Compound, Case, Functional, Result
gaseous Ga(CF3), name: (trifluoromethyl)gallium, ωB97X-D3(BJ), zero-point energy 0.339 eV; min. harmonic vib. freq. 106 1/cm; largest harmonic wavenumber 1192 1/cm
gaseous InMe2(OH)⁻, "doublet, anion of: hydroxodimethylindium", ωB97X-D3(BJ), zero-point energy 2.214 eV
gaseous FeCl2(CO)2, name: dicarbonyldichloroiron, ωB97X-D3(BJ), zero-point energy 0.447 eV; min. harmonic vib. freq. 39 1/cm; largest harmonic wavenumber 2285 1/cm
gaseous Ir(OH)2⁺, "singlet, cation of: dihydroxoiridium", ωB97X-D3(BJ), zero-point energy 0.706 eV; largest harmonic wavenumber 3708 1/cm
gaseous In(CH2Ph)Cl2⁺, "doublet, cation of: (benzyl)dichloroindium", ωB97X-D3(BJ), zero-point energy 3.284 eV
gaseous TiCl3(OiPr), name: trichloro(isopropoxo)titanium, ωB97X-D3(BJ), zero-point energy 2.817 eV
gaseous [InH3]2, name: indium trihydride dimer, ωB97X-D3(BJ), zero-point energy 1.071 eV; min. harmonic vib. freq. 170 1/cm; largest harmonic wavenumber 1915 1/cm
gaseous SnH2(thf)⁻, "doublet, in loosely held pieces, anion of: dihydrido(tetrahydrofuran)tin", ωB97X-D3(BJ), zero-point energy 3.495 eV